First-principles data

[r²SCAN molecular dynamics] graphite(0001), one impact of a neutral 5 eV Ar atom, incident at 45° from the normal, on a line that passes 1.47 Å from C at the top and 0.92 Å from C at the top, slab at 0 K (remark: one trajectory, not a mean): greatest depth of the Ar (below the host's highest atom, negative above it) = -2.01 Å, closest approach of the projectile to any C atom = 2.35 Å